Formula  Symmetry  System  Theory  Remark  Result
ordered Ga0.625Al0.375P  No. 8  V_Ga^0 center (site 1 of 5), relative to the pure elements, supercell of 32 atoms  GGA-PBEsol  doubtful  formation energy 4.31 eV
KNa2YCl6  No. 146  V_Cl^0 center (site 1 of 2), 30-site supercell  v2-sregTM  -  net spin moment of the cell 1.019 μB; largest spin moment on one atom 0.222 μB
Sc2CoAl3  No. 194  Co_Sc^0 center, relative to the pure elements, supercell of 36 atoms  HSE06 hybrid DFT  doubtful: it includes the strain energy of another functional's geometry  formation energy -1.07 eV
In2Ga2Se3S  Fmm2  -  SCAN+rVV10  doubtful: it includes the strain energy of another functional's geometry  formation energy -0.55 eV per atom
Ag3TaSe2Te2  No. 35  Se_Ag^0 center (site 1 of 2), 32-site supercell  Hartree-Fock  -  net spin moment of the cell 1 μB; largest spin moment on one atom 0.352 μB
HfSn2S3Se3  -  Pb_Sn center (next to 4 S and 2 Se) in a sheet, 25% Pb doping  HISS  -  calculated widest gap near the Fermi level 1.189 eV; calculated gap between filled and empty levels 1.189 eV
ordered Cd0.2Hg0.4Zn0.4Se  No. 160  -  r2SCAN+rVV10  doubtful: the gap is so narrow that the bands may be inverted  mean electron effective mass 0.04 electron masses
normal spinel magnesium aluminium oxide  -  Pb_Mg center, 1/8 substitution  GGA-PBEsol  doubtful: two programs disagree under PBEsol  substitution energy 6.10 eV
MoAgCl6  No. 148  Nb_Mo center, 1/4 substitution  HSE06 hybrid DFT  -  net spin moment of the cell 3 μB; largest spin moment on one atom 0.879 μB
SrCaAuZn  No. 38  -  r2SCAN meta-GGA  -  formation energy -0.54 eV per atom
HfTaNb4B8  C2/m  -  r2SCAN meta-GGA  -  volume 10.6 Å³ per atom
Ba2RhAgN  P4/mmm  Au substituting for Ag, 1 in 6  PET-OMat-S (machine-learned potential)  -  substitution energy -0.92 eV